orthorhombic V5FeC2 (Pmn2_1) by PBEsol => formation energy from the elements -0.34 eV/atom
monoclinic CsTaAs2O8 (C2/m) by r2SCAN => formation energy from the elements -2.04 eV/atom
monoclinic ordered Ga0.5Al0.5Sb0.5P0.5 (Pm) by PBEsol => formation energy from the elements -0.23 eV/atom
MgScMoO4 (Imma) by PBEsol => formation energy from the elements -2.59 eV/atom
tetragonal LiCaAs (P4/nmm) by MACE-MPA-0+D3(BJ) (machine-learned potential) => formation energy from the elements -1.12 eV/atom
monoclinic Ba2GeO2S2 (P2_1/m) by r²SCAN+D3(BJ) => formation energy from the elements -2.28 eV/atom
hexagonal CaMg3Cu3 (P6_3/m) by PBEsol => formation energy from the elements -0.04 eV/atom
trigonal VMoC (P3m1) by PBEsol => formation energy from the elements -0.38 eV/atom
monoclinic SnPbSeTe (C2) by PET-OMat-S (machine-learned potential) => formation energy from the elements -0.41 eV/atom
trigonal Nb2W4C3N3 (P3m1) by r2SCAN => formation energy from the elements -0.47 eV/atom
α-NiMoO4 (C2/m) by r2SCAN => formation energy from the elements -1.84 eV/atom; vs measured: formation enthalpy = -251.3 kcal/mol (298 K)
rhombohedral Co7Cu (R-3m) by LDA (remark: doubtful: it includes the strain energy of another functional's geometry) => formation energy from the elements 0.09 eV/atom
orthorhombic ZrTaAlC (Imm2) by r2SCAN => formation energy from the elements -0.70 eV/atom
orthorhombic Ta2Co3 (Fdd2) by PBEsol => formation energy from the elements -0.24 eV/atom
tetragonal NbRh2Zn (I4/mmm) by r2SCAN => formation energy from the elements -0.59 eV/atom
tetragonal TiNb2Ge2 (P4/mbm) by r²SCAN+rVV10 (remark: doubtful: it includes the strain energy of another functional's geometry) => formation energy from the elements -0.65 eV/atom